Computed values

Within r²SCAN ΔSCF on r²SCAN+rVV10 geometries, an N atom (bonded to 3 C; one of 2 alike) of intact adsorbed 1,3-dimethylimidazol-2-ylidene on dried a-SiO₂ slab with a free OH coverage of 1.4 nm⁻² and strained Si exposed at the surface (coverage 0.69 per nm²) (remark: its lab check passed, but had no case like this; one small patch, and a learned potential made the glass; the surface is metastable, as it has a lower form) is found to have a binding energy Eb of the nitrogen 1s level with respect to the vacuum level of the surface without adsorbates (calibrated to one measured line) of 407.46 eV.
Within PBEsol ΔSCF on r²SCAN+rVV10 geometries, a surface N atom (bonded to 2 H and Si, and to Al of the adsorbate; 0.9 Å below the adsorbate-free surface's top heavy atom) beside intact adsorbed AlMe2(OiPr) on amorphous Si₃N₄ surface with 4.3 NH₂ and 4.3 NH groups per nm² (coverage 0.86 per nm²) (remark: its lab check passed, but had no case like this; one small patch, and a learned potential made the glass; the surface is metastable, as it has a lower form) is found to have a binding energy Eb of the nitrogen 1s level with respect to the vacuum level of the surface without adsorbates (calibrated to one measured line) of 403.35 eV and a N 1s core-level shift with respect to the substrate line of 2.19 eV.